Computed values

crystal; theory; remark; segregation energy from the energetically most favorable site in bulk ruthenium (negative if exothermic) [eV]
Sc diffusion along the (10-11)[1-210] symmetric tilt grain boundary in hcp Ru; DFT-PBEsol; the same calculation in r2SCAN missed its lab check; -0.50